Simulation summary

Task: estimate the DD-PBE0 on HSE06 geometries result for a nearest-neighbor Zn_Al–Zr_Al pair in wurtzite aluminum nitride (charge -1, spin 1/2, about Cs symmetry, nucleus: Zr with 5 N at 1.99 to 2.70 Å, part of the defect and with the most spin).
Answer: ∫(ρ↑ − ρ↓) dV over the atom's Voronoi cell 0.625 electrons